{"compound": "an N dangling bond (backed by two Ga and one Al) with Se in place of the N near the interface of SiO2 on the polar faces of Al0.25Ga0.75N", "system": "1.1 Å into the Al0.25Ga0.75N from interface 2, the N face, (000-1), of Al0.25Ga0.75N against SiO2", "method": "DFT-HSE06", "remark": "one site in one model; this method missed its lab check", "isotropic 77Se hyperfine parameter at the most spin-polarized atom in charge state +1 [MHz]": 684.9}